First-principles data

formula; system; method; remark; result
TiN(001)/monoclinic HfO2(010)/TiN(001) capacitor with excess oxygen (7.5 atoms/nm²); "Ti atom (bonded to 4 O at 1.75 to 2.37 Å and 3 N at 2.13 to 2.39 Å; bonded to the added N; 0.9 Å outside the electrode's outer plane) at interstitial N (in the electrode's outer plane) in a stack"; r2SCAN ΔSCF; "atoms' shifts narrowly missed their lab check; one small model of the interface; includes a wider rearrangement of the stack"; "core-level Ti 2p3/2 binding energy (from the Fermi level, calibrated to one measured line) 456.60 eV; core-level Ti 2p binding-energy shift (relative to the mean line inside the electrode without the defect) 1.45 eV"
bare TiN(100); "surface Ti atom (bonded to 5 N, and to C of the adsorbate; 0.1 Å above the adsorbate-free surface's top heavy atom; one of 2 alike) beside intact adsorbed C2H2, coverage 0.86 per nm²"; RPBE ΔSCF on r2SCAN+rVV10 geometries; "its lab check passed, but had no case like this; its calibration, in a metal, may not carry over"; core-level Ti 2p3/2 binding energy (from the Fermi level, calibrated to one measured line) 454.95 eV
bare Ti(0001); "surface Ti atom (bonded to H and 9 Ti; level with the adsorbate-free surface's top heavy atom; one of 2 alike) beside the adsorbed product of the step N2H4 → NHNH2* + H* (N2H4 dissociates at a bond to H), coverage 0.84 per nm²"; r2SCAN ΔSCF on r2SCAN+rVV10 geometries; "its lab check passed, but had no case like this; the product may have lower forms"; "core-level Ti 2p3/2 binding energy (from the Fermi level, calibrated to one measured line) 453.70 eV; core-level Ti 2p3/2 binding-energy shift (relative to the substrate's own line) -0.02 eV; initial-state part of the Ti 2p3/2 shift (relative to the substrate's own line) 0.12 eV; final-state (screening) part of the Ti 2p3/2 shift (relative to the substrate's own line) -0.14 eV"